Simulation summary

According to r2SCAN meta-GGA, the (201) surface of GdTa3O9 (space group C2/m) (ending in Gd over 2 O, from the bulk band edges) has an electron affinity of 3.41 eV. According to r2SCAN meta-GGA, the (102) surface of Ag<sub>2</sub>BGaS<sub>4</sub> (space group I-4) (S-terminated, with Ag<sub>2</sub>GaBS beneath, from the bulk band edges) has an electron affinity of 3.84 eV. At the r2SCAN+rVV10 level, the (101) surface of As<sub>3</sub>Cd<sub>4</sub>Cs (space group P4/mmm) (terminated by half a layer of Cs, with Cd beneath, from the bulk band edges) shows an electron affinity of 2.96 eV. At the HSE06 hybrid DFT level, the (10-10) surface of BaLiSb (space group P6<sub>3</sub>/mmc) (terminated by half a layer of Ba, with LiSb beneath, from the bulk band edges) shows an electron affinity of 1.75 eV.